Simulation summary

## free-standing monolayer 1H-MoS2 with a vacancy of one Mo and all its six S neighbours, in a periodic sheet of 74 atoms
HSE06+rVV10 on r2SCAN+rVV10 geometries results
highest occupied eigenvalue aligned to the vacuum level: -6.04 eV
LUMO energy relative to the vacuum level: -5.33 eV

## Ga adatom on pristine freestanding monolayer h-BN, where it lands, in a periodic sheet of 72 atoms
r2SCAN+rVV10 results
HOMO energy relative to the vacuum level on the atom's side: -3.06 eV
lowest unoccupied level relative to vacuum on the atom side: -2.39 eV